Formula, System, Functional, Remark, Result
"clean (010)-oriented NiSi surface (Pnma convention, b shorter than a and c)", "surface Ni atom (bonded to H and 5 Si, and to Si of the adsorbate; 0.2 Å above the adsorbate-free surface's top heavy atom) beside intact adsorbed SiH2(NMe2)2, 0.89 nm⁻² coverage", r²SCAN ΔSCF on r²SCAN+rVV10 geometries, "its lab check passed, but had no case like this; the thin slab distorts; the surface is metastable, as it has a lower form; its calibration, in a metal, may not carry over", "core-level Ni 2p3/2 binding energy (from the Fermi level, calibrated to one measured line) 853.22 eV"
"bare, unpassivated (110) NiAl", "surface Ni atom (bonded to 6 Al and 4 Ni, and to In of the adsorbate; 0.2 Å below the adsorbate-free surface's top heavy atom; one of 2 alike) beside reacted InMe3 (split into C2H6In (on Al and Ni) and CH3 (on Al and Ni)), 1.08 nm⁻² coverage", RPBE ΔSCF on r²SCAN+rVV10 geometries, "its lab check passed, but had no case like this; other products may be lower", "core-level Ni 2p3/2 binding energy (from the Fermi level, calibrated to one measured line) 852.78 eV; core-level Ni 2p3/2 binding-energy shift (relative to the substrate's own line) -0.10 eV"